CuSi2 [P4/mmm]
functional: GGA-PBEsol
V/N: 13.8 Å^3/atom

CdSnSiO$_{5}$ [C2/c, No. 15], at 8 GPa
functional: HSE
minimum optical phonon frequency ω$_{min}$ at the Γ point (imaginary modes negative): 24.26 1/cm

Sc$_{3}$InO [Pm$\bar{3}$m, No. 221]
functional: PET-OMat-S (machine-learned potential)
minimum optical phonon frequency ω$_{min}$ at the Γ point (imaginary modes negative): 145.4 1/cm

CsKLi$_{2}$ZrS$_{4}$ [P2, No. 3]
functional: HSE
remark: without LO-TO splitting
highest phonon wavenumber at q = 0 (without LO–TO splitting): 444 1/cm

In$_{4}$Bi [P$\bar{3}$m1, No. 164]
functional: LDA
computed bandgap energy: 0.00 eV

FeCo$_{2}$PtN [P4/mmm, No. 123]
functional: r²SCAN
remark: without LO-TO splitting
highest phonon wavenumber at q = 0 (without LO–TO splitting): 658 1/cm

Cu$_{3}$AlGa$_{2}$O$_{6}$ [C2/m, No. 12]
functional: GGA-PBEsol
remark: without LO-TO splitting
highest phonon wavenumber at q = 0 (without LO–TO splitting): 721 1/cm

Rb3RhH6 [Fm-3m], -2.4% uniaxial strain along [110]
functional: GGA-PBEsol
E$_{strained}$ − E$_{unstrained}$: 1.043 meV/atom
uniaxial stress σ (positive in tension): -0.877 GPa

ordered SnS$_{0.25}$Se$_{0.75}$ [R$\bar{3}$m, No. 166], -1.2% uniaxial strain along [1-100]
functional: GGA-PBEsol
V/N: 25.5 Å^3/atom

In$_{3}$BP$_{4}$ [Amm2, No. 38]
functional: SCAN
computed min. direct gap: 0.329 eV

tetragonal CsZn4P2As [P4/mmm]
functional: PBEsol+SOC
remark: doubtful: differences from other cells or methods may come from unequal k-meshes, smearings or other settings
VRH shear modulus G: 24.51 GPa
Hill-averaged Young's modulus: 61.24 GPa
C11: 97.83 GPa
C12: 17.89 GPa
C13: 22.23 GPa
C33: 56.38 GPa

VRu$_{2}$Zn [P4/mmm, No. 123], -1.5% uniaxial strain along [110], other dimensions held
functional: HSE03
density of electronic states g(E) within roughly 0.2 eV on either side of the Fermi level: 0.510 states/eV per atom
⟨v$_{F}$⟩: 4.430 10⁵ m/s
E$_{strained}$ − E$_{unstrained}$: 4.022 meV/atom
uniaxial stress σ (positive in tension): -6.688 GPa

InGa$_{6}$As$_{5}$Sb$_{2}$ [Imm2, No. 44], -1% biaxial strain in the (001) plane
functional: HSE
computed bandgap energy: 0.56 eV

ordered Rb$_{0.5}$K$_{0.5}$MgSb [P4mm, No. 99]
functional: HLE17
remark: doubtful
reciprocal of the direction-averaged inverse hole effective mass: 0.665 m₀

ordered Mg$_{0.75}$Zn$_{0.25}$Te [P$\bar{4}$3m, No. 215], +4.5% biaxial strain in the (111) plane
functional: r²SCAN
remark: without LO-TO splitting
highest phonon wavenumber at q = 0 (without LO–TO splitting): 260 1/cm

ReFe$_{4}$ [I4/mmm, No. 139]
functional: GGA-PBEsol
minimum optical phonon frequency ω$_{min}$ at the Γ point (imaginary modes negative): 143.0 1/cm